First-principles data

InGaAsN (space group I212121) by PBEsol (remark: doubtful) → near-Fermi-level density of states (DOS, window half-width ≈ 0.4 eV) 0.018 states/eV per atom
CuAl4 (space group No. 71) by PBEsol → lattice parameter a 2.767 Å, lattice parameter b 3.874 Å, unit cell dimension c 14.04 Å
Nb4CN3 (space group No. 221) by PET-OMat-S (machine-learned potential) → K0 275 GPa
Tl2ZnGeSe4(100) surface (space group No. 121), 11.9 Å film by PET-OMAD-S (machine-learned potential) → specific surface energy 0.18 J/m²
rhombohedral barium titanate, rubidium replacing barium, under -1% of biaxial strain in the (0001) plane, 1 in 7 by PBE → energy of substitution 4.53 eV
TiVSi4 (space group Amm2), (010) surface, 7.0 Å film by PBE → work function φ 4.50 eV
ordered Mg0.5Zn0.5O (space group No. 123) by PBE → shear modulus (VRH average) 88.18 GPa, E_VRH 223.3 GPa, highest phonon frequency at q = 0 for the cell used in the calculation 483.4 1/cm, formation energy referenced to the Fm-3m phases of ZnO and MgO -5.248 meV per atom, ν_VRH 0.266, longitudinal wave speed cL in a polycrystal 7.371 km s⁻¹
BaHf3O6 (space group No. 160) by PBE → atomic volume 13.6 Å^3/atom
rhodium(311) surface, 11.4 Å film by MEAM (force field) → specific surface energy 2.95 J/m²
Ca2AsCl (space group No. 156), neutral arsenic-site vacancy, 36-atom cell by PBEsol → average outward displacement of the defect's nearest neighbors -0.025 Å, largest host-atom relaxation distance 0.156 Å
tetragonal silicon disulfide(110) surface (space group No. 122), 10.0 Å film by PBEsol (remark: doubtful: it includes the strain energy of another functional's geometry) → specific surface energy 0.67 J/m²
cubic potassium manganese fluoride, copper replacing manganese, 1 in 8 by PBEsol → total magnetic moment per cell 4 μ_B, maximum local spin moment 4.366 μ_B
ordered InTe0.5Se0.5 (space group No. 156), sheet, 2 layers by PBEsol+D3 → E_vac − E_VBM 5.23 eV
TiTa2Nb2N5(100) surface (space group No. 12), 13.9 Å film by PBE → work function φ 3.32 eV
SnSi3 (space group P1), Al substituting for Si (site 9 of 9), 1 in 18 by r2SCAN (remark: doubtful: it includes the strain energy of another functional's geometry) → energy of substitution 0.34 eV
ordered CdS0.5Se0.5(11-20) surface (space group No. 156), 4.3 Å film by PBE → specific surface energy 0.22 J/m²